compound	symmetry	system	method	remark	aggregate shear-wave velocity VS [km/s]	Debye temperature (elastic) [K]
AlSnV6	P3	-	PET-MAD-S 1.6 (machine-learned potential)	-	2.440	336.9
Pb2S3Se	Pma2	-	PET-MAD-S 1.6 (machine-learned potential)	-	1.904	216.9
AgPdNiGa	Pmmm	-	DFT-PBEsol	doubtful: it relaxed to a cell whose proportions differ from the given one's by over 8%	2.478	345.0
CaLaGaPb	Amm2	-	DFT-PBEsol	-	2.047	220.2
AgMnTe4Tl2	I-42m	-	DFT-PBEsol	-	1.159	120.2
BiBrCa4Te2	Cmme	-	PET-OMat-S+D3(BJ) (machine-learned potential)	-	2.202	231.6
AsTeU	P4/nmm	-	DFT-PBEsol	-	1.958	226.1
Sc2GeTe	P3m1	P3m1 order with 38% unlike pairs	MACE-MPA-0 (machine-learned potential)	-	2.670	306.8